Computed values

At the r²SCAN with half a core hole level, an O atom (neighbours Zn at 1.93 Å (which has 4 O), In at 2.05 Å (5 O), In at 2.08 Å (6 O)) in amorphous In-Ga-Zn oxide (In:Ga:Zn = 10:1:1) (defect-free, quenched sample 1, 1 eV broadening, energy scale calibrated to ZnO's measured peak) (remark: not checked against measurements; a learned potential made the glass) shows a peak cross-section of the O K-edge absorption (1st of 3 peaks) of 1.04 Mb, a peak cross-section of the O K-edge absorption (2nd of 3 peaks) of 0.77 Mb and a peak cross-section of the O K-edge absorption (3rd of 3 peaks) of 0.94 Mb. At the r²SCAN with a full core hole level, an O atom (neighbours In at 2.05 Å (which has 5 O), In at 2.15 Å (5 O), In at 2.31 Å (6 O), In at 2.54 Å (6 O); 2.59 Å from the defect) at an O vacancy (charge +2; the missing O was bonded to 3 In and 1 Zn; nearest metals In at 2.4 Å, In at 2.5 Å, Zn at 2.7 Å, In at 2.9 Å and Zn at 3.1 Å) in amorphous indium gallium zinc oxide with an atomic ratio of In:Ga:Zn = 5:1:6 (smeared by 1 eV, energy axis anchored to the peak position measured for ZnO) (remark: not checked against measurements; a learned potential made the glass) shows a peak cross-section of the O K-edge absorption (1st of 2 peaks) of 0.84 Mb and a peak cross-section of the O K-edge absorption (2nd of 2 peaks) of 0.71 Mb. According to r²SCAN with half a core hole, an O atom (neighbours In at 2.04 Å (which has 5 O), Zn at 2.04 Å (4 O), Zn at 2.05 Å (5 O), Zn at 2.43 Å (5 O), Zn at 2.45 Å (5 O)) in a-InZnO (In:Zn = 1:3) (quenched sample no. 2, free of defects, convolved with a 1 eV broadening function, energies calibrated on the observed peak of ZnO) (remark: not checked against measurements; a learned potential made the glass) has a peak cross-section of the O K-edge absorption (the only peak) of 1.06 Mb. According to r²SCAN with a full core hole, an O atom (neighbours Ga at 1.85 Å (which has 4 O), In at 2.19 Å (5 O), In at 2.21 Å (6 O), In at 2.34 Å (5 O)) in a-InGaO (In:Ga = 3:1) (quenched sample no. 3, free of defects, convolved with a 1 eV broadening function, energies calibrated on the observed peak of ZnO) (remark: not checked against measurements; a learned potential made the glass) has a peak cross-section of the O K-edge absorption (1st of 3 peaks) of 1.03 Mb, a peak cross-section of the O K-edge absorption (2nd of 3 peaks) of 0.82 Mb and a peak cross-section of the O K-edge absorption (3rd of 3 peaks) of 0.84 Mb. At the r²SCAN with half a core hole level, an O atom (neighbours In at 2.04 Å (which has 5 O), In at 2.24 Å (5 O), In at 2.26 Å (6 O), In at 2.29 Å (7 O); 2.7 Å from the defect) at an O vacancy (charge 0; the missing O was bonded to 4 In; nearest metals In at 1.6 Å, In at 1.8 Å, In at 2.4 Å, In at 2.5 Å and In at 3.7 Å) in amorphous-phase In2O3 (smeared by 1 eV, energy axis anchored to the peak position measured for ZnO) (remark: not checked against measurements; a learned potential made the glass) shows a peak cross-section of the O K-edge absorption (1st of 4 peaks) of 1.16 Mb, a peak cross-section of the O K-edge absorption (2nd of 4 peaks) of 0.79 Mb, a peak cross-section of the O K-edge absorption (3rd of 4 peaks) of 0.78 Mb and a peak cross-section of the O K-edge absorption (4th of 4 peaks) of 0.47 Mb. At the r²SCAN with a full core hole level, an O atom (of a hydroxyl; neighbours In at 2.11 Å (which has 5 O), In at 2.14 Å (6 O); H at 0.988 Å; 0.99 Å from the defect) at interstitial H (charge +1; as a hydroxyl; nearest metals In at 2.4 Å, In at 2.6 Å, In at 2.8 Å, In at 2.9 Å and In at 3.4 Å) in amorphous indium gallium zinc oxide with an atomic ratio of In:Ga:Zn = 3:1:2 (smeared by 1 eV, energy axis anchored to the peak position measured for ZnO) (remark: not checked against measurements; a learned potential made the glass) shows a peak cross-section of the O K-edge absorption (the only peak) of 1.13 Mb. According to r²SCAN with a full core hole, an O atom (neighbours Zn at 1.94 Å (which has 4 O), Zn at 1.98 Å (4 O), Zn at 2.01 Å (4 O), In at 2.28 Å (6 O)) in amorphous indium gallium zinc oxide with an atomic ratio of In:Ga:Zn = 5:1:3 (quenched configuration 2, free of defects, after an energy-lowering rearrangement, broadening width 1 eV, measured ZnO peak used as the energy calibration standard) (remark: not checked against measurements; a learned potential made the glass) has a peak cross-section of the O K-edge absorption (1st of 3 peaks) of 0.96 Mb, a peak cross-section of the O K-edge absorption (2nd of 3 peaks) of 0.94 Mb and a peak cross-section of the O K-edge absorption (3rd of 3 peaks) of 0.56 Mb. At the LAK with a full core hole on r²SCAN geometries level, an O atom (neighbours Zn at 1.95 Å (which has 4 O), Zn at 1.97 Å (5 O), Zn at 2.16 Å (5 O), In at 2.17 Å (6 O)) in amorphous In-Zn oxide (In:Zn = 1:1) (defect-free, quenched sample 3, 1 eV broadening, energy scale calibrated to ZnO's measured peak) (remark: not checked against measurements; a learned potential made the glass) shows a peak cross-section of the O K-edge absorption (1st of 3 peaks) of 0.81 Mb, a peak cross-section of the O K-edge absorption (2nd of 3 peaks) of 0.76 Mb and a peak cross-section of the O K-edge absorption (3rd of 3 peaks) of 0.65 Mb.